Computed values

Compound & Case & Functional & Remark & Result \\
\hline
the gas-phase dissociation In(CH2tBu)Cl2 → InCl2 + CH2tBu & - & B2GP-PLYP-D3(BJ)//ωB97X-D3(BJ) & not checked against measurements & D_0 2.66 eV \\
amorphous HfO2 with 6.7 OH per nm² & reaction OH* + EtOH → OEt* + H2O (EtOH = ethanol), 1.19 nm² cell & ωB97M-V//r2SCAN+rVV10 & r2SCAN+rVV10 missed its lab check on barriers; one patch of a glass that a learned potential made & ΔE‡ (from the adsorbed state) 0.67 eV; transition-state level, with the zero of energy at the separated reactants -0.53 eV \\